Calculated properties

When NbMnPd2 (P4/mmm, No. 123) is calculated with PBEsol, the average DOS within approximately ±0.4 eV of the Fermi level is 0.516 states/eV per atom, the degree of spin polarisation around E_F is -67.81 % and the maximum site-projected spin moment is 2.625 μB.
When La6Al2O (Fm-3m, No. 225) is calculated with r²SCAN, the average DOS within approximately ±0.4 eV of the Fermi level is 0.966 states/eV per atom.